Relaxed structures from a DFT study of the etch step (*N)SiF3 + HF(g) + NH3(g) → *NH + NH3(g) + SiF4(g) (HF breaking the last Si-N back bond, with NH3 as the proton's relay; once the site has reacted with 2 HF) on amorphous Si3N4 with 4.3 NH2 and 4.3 NH per nm²

They can include metastable forms, forms that only their symmetry keeps from distorting, and reference structures, such as a clean host or a free molecule. Many lattices were held, and may come from another functional. Learned potentials proposed many of the starting structures, and made any amorphous part.

A slab (4 F, 32 H, 46 N and 31 Si atoms), relaxed in r2SCAN+rVV10 with the first 39 atoms held:
113
Lattice="10.7284 0 0 0.5929 10.8538 0 0 0 25" pbc="T T F"
H 2.188 4.547 6
H 5.754 2.33 6.18
H 10.494 4.261 6.169
H 3.997 7.335 6.398
H 6.981 8.052 6.418
H 3.483 2.948 6.589
H 6.258 10.457 6.727
H 5.228 4.859 6.786
Si 1.007 4.577 6.898
H 1.956 8.568 7.009
H 10.335 1.802 7.179
N 3.734 6.919 7.282
Si 5.192 1.868 7.478
N 3.711 2.662 7.536
N 8.811 6.255 7.483
H 2.967 10.382 7.474
N 5.474 0.144 7.553
H 8.732 0.884 7.606
H 11.187 8.916 7.608
N 0.959 6.191 7.706
Si 7.428 7.49 7.714
N 8.138 0.096 7.828
Si 4.791 5.75 7.882
Si 2.231 7.385 7.867
N 10.335 8.554 8.019
N 1.193 3.546 8.275
Si 10.277 6.88 8.401
N 3.258 10.443 8.433
Si 10.619 2.415 8.501
N 6.178 6.616 8.522
Si 6.697 0.455 8.707
N 6.376 2.136 8.839
Si 2.889 3.427 8.774
Si 9.291 9.658 8.783
Si 8.696 4.95 8.914
N 7.897 8.588 8.904
N 9.094 3.269 8.985
N 3.942 4.813 9.137
N 2.371 7.853 9.543
Si 2.261 0.789 9.638
N 0.541 1.152 9.586
Si 3.485 9.26 9.638
Si 7.47 3.045 9.832
N 9.794 5.981 9.782
N 7.273 4.748 9.87
N 3.092 2.243 9.987
N 4.989 8.645 10.01
Si 6.656 8.909 10.041
Si 6.436 6.198 10.208
N 7.104 10.531 10.342
N 9.654 10.464 10.306
Si 3.916 5.088 10.826
Si 10.496 0.29 10.891
N 3.402 10.549 10.866
Si 1.972 7.068 11.1
N 7.07 7.57 11.075
N 5.021 6.271 11.227
N 2.29 5.358 11.278
Si 10.031 5.793 11.438
N 7.698 2.555 11.474
Si 8.424 10.338 11.511
Si 3.644 2.44 11.622
N 4.619 3.788 11.612
Si 4.74 7.918 11.602
N 11.113 7.104 11.745
N 0.976 9.775 11.71
N 10.494 4.15 11.777
N 3.061 7.973 12.143
N 4.751 1.258 12.218
N 10.236 1.412 12.169
Si 4.494 10.643 12.237
Si 9.34 2.881 12.254
Si 1.411 4.272 12.379
N 8.95 8.875 12.394
H 5.075 4.006 12.497
N 8.747 6.049 12.528
Si 10.637 8.609 12.458
N 5.426 9.215 12.545
Si 6.439 1.802 12.552
H 1.526 2.033 12.619
N 2.233 2.77 12.557
Si 7.896 7.512 12.564
N 7.397 0.422 12.883
Si 2.19 9.342 12.856
H 10.172 0.926 13.059
H 8.587 5.321 13.216
N 3.258 10.52 13.509
H 5.43 9.116 13.56
H 7.861 10.707 13.711
N 6.158 2.867 13.865
N 9.062 3.267 13.925
N 0.899 8.806 13.9
N 1.287 4.892 13.991
N 7.024 7.378 14.047
H 1.009 5.855 14.127
H 6.927 3.395 14.255
H 9.913 3.652 14.336
H 3.453 7.188 14.297
H 8.727 2.514 14.516
H 5.47 2.584 14.55
H 2.021 4.622 14.632
H 6.742 8.195 14.578
H 7.478 6.734 14.684
H 0.964 8.175 14.687
H 4.858 6.544 14.819
Si 2.446 0.369 15.008
F 1.165 1.303 15.067
N 4.084 7.146 15.1
F 3.669 1.283 15.411
H 4.724 8.394 15.387
F 5.321 9.25 15.473
H 3.597 6.723 15.883
F 2.787 10.182 16.168

A slab (4 F, 32 H, 46 N and 31 Si atoms), relaxed in r2SCAN+rVV10 with the first 39 atoms held:
113
Lattice="10.7284 0 0 0.5929 10.8538 0 0 0 25" pbc="T T F"
H 2.188 4.547 6
H 5.754 2.33 6.18
H 10.494 4.261 6.169
H 3.997 7.335 6.398
H 6.981 8.052 6.418
H 3.483 2.948 6.589
H 6.258 10.457 6.727
H 5.228 4.859 6.786
Si 1.007 4.577 6.898
H 1.956 8.568 7.009
H 10.335 1.802 7.179
N 3.734 6.919 7.282
Si 5.192 1.868 7.478
N 3.711 2.662 7.536
N 8.811 6.255 7.483
H 2.967 10.382 7.474
N 5.474 0.144 7.553
H 8.732 0.884 7.606
H 11.187 8.916 7.608
N 0.959 6.191 7.706
Si 7.428 7.49 7.714
N 8.138 0.096 7.828
Si 4.791 5.75 7.882
Si 2.231 7.385 7.867
N 10.335 8.554 8.019
N 1.193 3.546 8.275
Si 10.277 6.88 8.401
N 3.258 10.443 8.433
Si 10.619 2.415 8.501
N 6.178 6.616 8.522
Si 6.697 0.455 8.707
N 6.376 2.136 8.839
Si 2.889 3.427 8.774
Si 9.291 9.658 8.783
Si 8.696 4.95 8.914
N 7.897 8.588 8.904
N 9.094 3.269 8.985
N 3.942 4.813 9.137
N 2.371 7.853 9.543
Si 2.27 0.791 9.643
N 0.55 1.163 9.594
Si 3.487 9.259 9.629
Si 7.463 3.047 9.838
N 9.794 5.981 9.783
N 7.273 4.75 9.867
N 3.102 2.252 9.995
N 4.99 8.634 9.959
Si 6.652 8.917 10.044
Si 6.442 6.202 10.206
N 7.113 10.535 10.334
N 9.663 10.465 10.3
Si 3.925 5.081 10.828
Si 10.493 0.308 10.894
N 3.409 10.543 10.865
Si 1.979 7.067 11.095
N 7.066 7.576 11.09
N 5.018 6.276 11.204
N 2.302 5.358 11.299
Si 10.031 5.794 11.439
N 7.672 2.578 11.488
Si 8.43 10.322 11.501
Si 3.655 2.444 11.635
Si 4.747 7.924 11.559
N 4.623 3.804 11.67
N 0.397 7.1 11.739
N 0.982 9.799 11.72
N 10.497 4.146 11.769
N 3.072 7.985 12.12
N 4.753 1.252 12.2
N 10.217 1.431 12.174
Si 4.503 10.643 12.234
Si 9.31 2.9 12.263
Si 1.408 4.259 12.356
Si 10.666 8.608 12.45
N 8.991 8.875 12.384
H 1.5 2.024 12.545
N 8.759 6.059 12.538
N 5.415 9.225 12.475
Si 6.439 1.789 12.574
N 2.222 2.753 12.553
H 4.981 4.131 12.567
Si 7.93 7.531 12.568
Si 2.204 9.349 12.841
N 7.355 0.374 12.85
H 10.112 0.935 13.056
H 8.577 5.327 13.225
H 5.852 9.021 13.378
N 3.265 10.526 13.511
H 8.07 10.807 13.758
N 8.983 3.313 13.894
N 0.932 8.778 13.896
N 6.256 2.648 14.038
N 1.36 4.907 13.999
H 3.544 7.213 14.008
H 6.311 3.666 14.093
N 7.071 7.678 14.057
F 5.689 5.304 14.243
H 0.555 5.496 14.193
H 6.607 6.804 14.333
H 8.199 2.893 14.388
H 9.793 3.412 14.49
H 4.621 5.899 14.535
H 5.427 2.369 14.552
H 2.803 5.872 14.591
H 1.043 8.048 14.587
H 1.37 4.146 14.672
N 3.634 6.494 14.734
H 7.646 8.021 14.818
Si 2.438 0.388 14.992
F 1.118 1.254 15.115
F 3.635 1.349 15.371
H 3.621 6.923 15.653
F 2.937 10.184 16.166

A slab (29 H, 45 N and 30 Si atoms), relaxed in r2SCAN+rVV10 with the first 39 atoms held:
104
Lattice="10.7284 0 0 0.5929 10.8538 0 0 0 25" pbc="T T F"
H 2.188 4.547 6
H 5.754 2.33 6.18
H 10.494 4.261 6.169
H 3.997 7.335 6.398
H 6.981 8.052 6.418
H 3.483 2.948 6.589
H 6.258 10.457 6.727
H 5.228 4.859 6.786
Si 1.007 4.577 6.898
H 1.956 8.568 7.009
H 10.335 1.802 7.179
N 3.734 6.919 7.282
Si 5.192 1.868 7.478
N 3.711 2.662 7.536
N 8.811 6.255 7.483
H 2.967 10.382 7.474
N 5.474 0.144 7.553
H 8.732 0.884 7.606
H 11.187 8.916 7.608
N 0.959 6.191 7.706
Si 7.428 7.49 7.714
N 8.138 0.096 7.828
Si 4.791 5.75 7.882
Si 2.231 7.385 7.867
N 10.335 8.554 8.019
N 1.193 3.546 8.275
Si 10.277 6.88 8.401
N 3.258 10.443 8.433
Si 10.619 2.415 8.501
N 6.178 6.616 8.522
Si 6.697 0.455 8.707
N 6.376 2.136 8.839
Si 2.889 3.427 8.774
Si 9.291 9.658 8.783
Si 8.696 4.95 8.914
N 7.897 8.588 8.904
N 9.094 3.269 8.985
N 3.942 4.813 9.137
N 2.371 7.853 9.543
Si 2.267 0.788 9.638
N 0.542 1.151 9.595
Si 3.489 9.264 9.637
Si 7.47 3.045 9.827
N 9.796 5.976 9.78
N 7.273 4.745 9.869
N 3.091 2.248 9.989
N 4.987 8.623 9.982
Si 6.654 8.907 10.054
Si 6.442 6.199 10.205
N 9.673 10.434 10.32
N 7.115 10.532 10.342
Si 3.917 5.095 10.827
Si 10.512 0.278 10.907
N 3.421 10.558 10.855
Si 1.965 7.077 11.1
N 7.11 7.555 11.063
N 5.032 6.274 11.237
N 2.288 5.363 11.274
Si 10.031 5.793 11.433
N 7.696 2.554 11.471
Si 8.43 10.331 11.516
Si 3.64 2.437 11.624
N 4.607 3.792 11.62
Si 4.699 7.922 11.584
N 11.103 7.112 11.736
N 10.495 4.152 11.78
N 0.983 9.794 11.789
N 3.047 7.978 12.141
N 4.744 1.262 12.239
N 10.233 1.419 12.172
Si 9.336 2.888 12.249
Si 4.48 10.637 12.262
Si 1.413 4.274 12.373
N 8.955 8.883 12.444
Si 6.434 1.803 12.544
H 5.079 4.013 12.493
N 8.741 6.039 12.524
Si 10.647 8.606 12.485
N 5.434 9.218 12.466
H 1.493 2.036 12.551
N 2.22 2.759 12.557
Si 7.915 7.513 12.555
N 7.399 0.428 12.884
Si 2.2 9.312 12.943
H 10.094 0.909 13.041
H 8.661 5.376 13.287
H 5.689 9.021 13.433
N 3.325 10.441 13.565
H 7.852 10.703 13.702
N 6.186 2.882 13.855
N 9.067 3.267 13.926
N 0.89 8.741 13.946
N 1.286 4.902 13.988
N 7.019 7.57 14.045
H 2.347 0.384 14.058
H 1.029 5.881 14.056
H 6.955 3.423 14.225
H 9.913 3.665 14.334
H 6.508 6.731 14.294
H 8.729 2.518 14.52
H 5.464 2.676 14.53
H 2.101 4.736 14.566
H 0.983 8.034 14.662
H 7.561 7.872 14.845

A slab (29 H, 45 N and 30 Si atoms), relaxed in r2SCAN+rVV10 with the first 39 atoms held:
104
Lattice="10.7284 0 0 0.5929 10.8538 0 0 0 25" pbc="T T F"
H 2.188 4.547 6
H 5.754 2.33 6.18
H 10.494 4.261 6.169
H 3.997 7.335 6.398
H 6.981 8.052 6.418
H 3.483 2.948 6.589
H 6.258 10.457 6.727
H 5.228 4.859 6.786
Si 1.007 4.577 6.898
H 1.956 8.568 7.009
H 10.335 1.802 7.179
N 3.734 6.919 7.282
Si 5.192 1.868 7.478
N 3.711 2.662 7.536
N 8.811 6.255 7.483
H 2.967 10.382 7.474
N 5.474 0.144 7.553
H 8.732 0.884 7.606
H 11.187 8.916 7.608
N 0.959 6.191 7.706
Si 7.428 7.49 7.714
N 8.138 0.096 7.828
Si 4.791 5.75 7.882
Si 2.231 7.385 7.867
N 10.335 8.554 8.019
N 1.193 3.546 8.275
Si 10.277 6.88 8.401
N 3.258 10.443 8.433
Si 10.619 2.415 8.501
N 6.178 6.616 8.522
Si 6.697 0.455 8.707
N 6.376 2.136 8.839
Si 2.889 3.427 8.774
Si 9.291 9.658 8.783
Si 8.696 4.95 8.914
N 7.897 8.588 8.904
N 9.094 3.269 8.985
N 3.942 4.813 9.137
N 2.371 7.853 9.543
Si 2.262 0.789 9.645
N 0.541 1.151 9.587
Si 3.489 9.259 9.634
Si 7.47 3.045 9.829
N 9.796 5.975 9.779
N 7.276 4.747 9.873
N 3.085 2.251 9.998
N 4.99 8.627 9.98
Si 6.656 8.911 10.053
Si 6.443 6.2 10.204
N 9.669 10.445 10.312
N 7.117 10.533 10.343
Si 3.932 5.088 10.826
Si 10.507 0.289 10.901
N 3.411 10.548 10.865
Si 1.978 7.062 11.101
N 7.108 7.557 11.065
N 5.035 6.277 11.24
N 2.308 5.346 11.299
Si 10.041 5.786 11.431
N 7.706 2.549 11.468
Si 8.438 10.333 11.514
Si 3.675 2.448 11.62
N 4.678 3.78 11.563
Si 4.705 7.926 11.582
N 11.115 7.103 11.726
N 0.979 9.788 11.748
N 10.5 4.143 11.772
N 3.053 7.977 12.131
N 4.766 1.26 12.227
N 10.231 1.413 12.17
Si 9.345 2.876 12.247
Si 4.489 10.647 12.247
Si 1.411 4.262 12.389
N 8.969 8.878 12.43
Si 6.449 1.798 12.542
H 5.118 4.012 12.451
N 8.772 6.052 12.543
Si 7.926 7.515 12.547
Si 10.66 8.6 12.466
N 5.441 9.226 12.467
N 2.315 2.819 12.609
N 7.405 0.42 12.885
Si 2.198 9.34 12.887
H 1.768 2.041 12.969
H 10.176 0.921 13.056
H 8.613 5.342 13.249
H 5.773 9.035 13.412
N 3.244 10.562 13.474
H 7.879 10.701 13.71
N 6.191 2.865 13.86
N 9.061 3.266 13.92
N 0.916 8.744 13.92
N 1.2 4.873 14.004
N 7.011 7.578 14.035
H 0.728 5.767 14.084
H 6.935 3.432 14.239
H 6.375 6.799 14.18
H 9.91 3.647 14.339
H 8.705 2.52 14.507
H 5.411 2.722 14.482
H 3.468 10.579 14.461
H 2.034 4.883 14.577
H 1.048 7.985 14.576
H 7.606 7.648 14.854

A slab (4 F, 32 H, 46 N and 31 Si atoms), relaxed in r2SCAN+rVV10 with the first 39 atoms held:
113
Lattice="10.7284 0 0 0.5929 10.8538 0 0 0 25" pbc="T T F"
H 2.188 4.547 6
H 5.754 2.33 6.18
H 10.494 4.261 6.169
H 3.997 7.335 6.398
H 6.981 8.052 6.418
H 3.483 2.948 6.589
H 6.258 10.457 6.727
H 5.228 4.859 6.786
Si 1.007 4.577 6.898
H 1.956 8.568 7.009
H 10.335 1.802 7.179
N 3.734 6.919 7.282
Si 5.192 1.868 7.478
N 3.711 2.662 7.536
N 8.811 6.255 7.483
H 2.967 10.382 7.474
N 5.474 0.144 7.553
H 8.732 0.884 7.606
H 11.187 8.916 7.608
N 0.959 6.191 7.706
Si 7.428 7.49 7.714
N 8.138 0.096 7.828
Si 4.791 5.75 7.882
Si 2.231 7.385 7.867
N 10.335 8.554 8.019
N 1.193 3.546 8.275
Si 10.277 6.88 8.401
N 3.258 10.443 8.433
Si 10.619 2.415 8.501
N 6.178 6.616 8.522
Si 6.697 0.455 8.707
N 6.376 2.136 8.839
Si 2.889 3.427 8.774
Si 9.291 9.658 8.783
Si 8.696 4.95 8.914
N 7.897 8.588 8.904
N 9.094 3.269 8.985
N 3.942 4.813 9.137
N 2.371 7.853 9.543
Si 2.266 0.788 9.637
N 0.544 1.152 9.588
Si 3.487 9.258 9.638
Si 7.464 3.057 9.832
N 9.795 5.976 9.784
N 7.268 4.753 9.854
N 3.097 2.243 9.982
N 4.987 8.636 9.997
Si 6.653 8.912 10.045
Si 6.445 6.207 10.209
N 9.66 10.449 10.305
N 7.108 10.535 10.342
Si 3.925 5.085 10.828
Si 10.501 0.276 10.883
N 3.407 10.551 10.865
Si 1.975 7.059 11.101
N 7.086 7.577 11.072
N 5.03 6.268 11.224
N 2.296 5.346 11.295
Si 10.01 5.797 11.445
N 7.698 2.619 11.498
Si 8.421 10.323 11.514
Si 3.655 2.437 11.613
N 4.633 3.784 11.612
Si 4.731 7.91 11.596
N 11.115 7.095 11.742
N 0.984 9.785 11.74
N 10.477 4.15 11.795
N 3.061 7.972 12.127
N 4.755 1.256 12.209
N 10.226 1.403 12.158
Si 9.34 2.869 12.203
Si 4.503 10.641 12.231
Si 1.407 4.26 12.386
N 8.976 8.887 12.407
N 2.241 2.761 12.546
H 5.064 4.017 12.504
N 8.716 6.05 12.512
Si 10.653 8.599 12.454
N 5.423 9.216 12.503
Si 6.433 1.814 12.573
H 1.542 2.018 12.609
Si 7.907 7.535 12.57
N 7.33 0.387 12.851
Si 2.207 9.316 12.867
H 10.138 0.906 13.042
H 8.602 5.503 13.37
H 5.601 9.017 13.483
N 3.272 10.51 13.517
H 7.768 0.211 13.749
N 6.187 2.805 13.922
N 0.912 8.768 13.917
N 9.205 3.04 14.011
N 1.21 4.796 14.018
N 7.042 7.524 14.055
H 6.719 3.613 14.247
H 0.725 5.668 14.187
H 10.156 3.281 14.326
H 8.555 3.878 14.431
H 8.941 2.159 14.472
H 5.412 2.583 14.531
H 2.016 4.722 14.626
H 7.125 6.637 14.557
H 1.042 8.02 14.588
H 7.223 8.291 14.689
F 7.821 4.874 14.85
Si 2.473 0.41 14.984
H 10.38 10.24 15.015
F 1.164 1.302 15.083
F 3.691 1.351 15.336
N 9.211 0.138 15.406
H 9.064 10.544 15.939
H 9.803 0.606 16.087
F 2.924 10.25 16.188
